First-principles data

Within rev-vdW-DF2, a single Rh dopant replacing a host atom 4.6 Å under the Ru(10-10) surface is found to have a height of Rh above the clean surface's top atoms of -4.59 Å, a displacement of Rh from the lattice site of 0.00 Å, a distance from Rh to the nearest Ru of 2.66 Å, a Bader charge of Rh of -0.21 e and a largest displacement of a host atom of 0.01 Å.